Computed values

ωB97M-V/SMD//B3LYP-D4 predicts that the Si–N scission of a water-solvated silicon nitride cluster (Si(NH2)F2-N(SiH3)2) by H3PO4 in combination with the H3O⁺ cation (associative reaction path, 1 M etchant as a preformed complex, 3 added explicit waters) (remark: this method missed its lab check; probably overstates the barrier, as another protonated group would leave first; ωB97M-V's Si-N barriers are far below those from measured etch rates) has a gas-phase electronic part of the Gibbs energy barrier at 25 °C of 41.3 kJ/mol, a continuum solvation part of the Gibbs energy barrier at 25 °C of -4.7 kJ/mol, a zero-point part of the Gibbs energy barrier at 25 °C of -2.1 kJ/mol, a thermal enthalpy part of the Gibbs energy barrier at 25 °C of -0.1 kJ/mol and an entropic (-TΔS) part of the Gibbs energy barrier at 25 °C of -2.0 kJ/mol.